Simulation summary

| Crystal | Symmetry | System | Theory | Result |
|---|---|---|---|---|
| Ta$_{6}$W$_{5}$Al(001) surface | Immm | d$_{slab}$ = 20.5 Å | DFT (LDA) | density of states within about 0.2 eV of the Fermi energy 0.702 states/eV per atom |
| MgIr$_{8}$ | - | (110)-oriented film, t$_{film}$ ≈ 12 Å, surface ∥ parent {100}_cubic, outermost Ir → Pt | DFT-PBEsol | WF 5.43 eV |
| MgSn$_{2}$ | R32 | neutral Sn-site vacancy (next to 4 Mg and 8 Sn), supercell size: 24 atoms | DFT-r2SCAN | density of states within about 0.4 eV of the Fermi energy 0.467 states/eV per atom |
| Sc$_{12}$TiIn$_{3}$ | P4/mmm | neutral Sc-on-In antisite defect (site 2 of 2), 32-atom supercell, elemental reference states | r²SCAN+rVV10 | defect formation energy 1.91 eV |